DFT results

formula & space group & case & theory & result \\
\hline
Pt(100)|MgO|NiO|MgO at +0.6% strain & - & - & PBE+U & work function Φ 3.57 eV; ordering energy (ΔE_ord) 92.7 meV; work of separation per unit area 0.720 J/m2 \\
Ga3Re & Cmcm & - & r2SCAN & magnetic moment per atom 0.00 μ_B/atom \\
Ru5V2TiGe2 & I4/mmm & - & r2SCAN & magnetic moment per atom 0.00 μ_B/atom \\
tiemannite (HgSe) & - & compare: structure & LDA against the same structure & LDA energy above the lower-energy polymorph in the trial report -10 meV atom⁻¹ \\